crystal, symmetry, functional, magnetic moment per atom [μ_B/atom]
AgNi3Cu2, P-3m1, MVS, 0.28